DFT results

We ran RPBE//rev-vdW-DF2 on the decomposition of surface-bound CH2C(O)CHCCHC to surface-bound CHC(O)CHCCHC and hydrogen adatom on Ru(0001) and found that its activation barrier from the adsorbed reactant is 0.90 eV.